{"formula": "MgInAlSnSb4", "sg": "P222", "xc": "r2SCAN+rVV10", "magnetization M [μ_B/atom]": 0.00}
{"formula": "Sb₇Te(0001) slab", "sg": "P3m1, trigonal", "xc": "LDA", "surface energy per unit area [J m-2]": 0.23}
{"formula": "FeN", "sg": "F-43m", "xc": "r2SCAN", "maximum magnetic moment on an individual atom [μB]": 3.18, "saturation magnetization [T]": 0.00, "min(E_non-FM) − E_FM [meV per magnetic atom]": -275}
{"formula": "Li₆Ag₃Ta₁₅O₄₄", "sg": "R3̄, rhombohedral", "xc": "r2SCAN", "crystallographic density D_x [g/cm³]": 7.71, "energy relative to competing phases [meV per atom]": 67, "E_coh [eV atom⁻¹]": 6.55}
{"formula": "V₂F₉", "sg": "Cc, monoclinic", "xc": "r2SCAN+U+rVV10", "remark": "the magnetic order is undecided", "magnetization M [μ_B/atom]": 0.09}
{"formula": "Re₂PtN", "sg": "P6̄m2, hexagonal", "xc": "r2SCAN", "atomic volume [Å3/atom]": 12.4}
{"formula": "ZrPtGe", "sg": "F4̄3m, cubic", "xc": "r2SCAN", "formation energy from the elements [eV atom⁻¹]": -1.12}
{"formula": "Mg₂ZnN₂", "sg": "Ibca, orthorhombic", "xc": "r2SCAN", "calculated minimum direct band gap [eV]": 1.38}